DFT results

[PBE+D3(BJ)] ordered GaTe0.25Se0.625S0.125 (P3m1, trigonal), -0.5% strain applied along the [11-20] axis: mean transverse strain ε_trans = 0.115 %
[DFT-PBEsol] Mg2LaCo9 (R-3m) (remark: doubtful): density of states within about 0.4 eV of the Fermi energy = 1.258 states/eV per atom, spin polarization near EF = -63.47 %, largest single-site spin moment (m_max) = 1.451 μ_B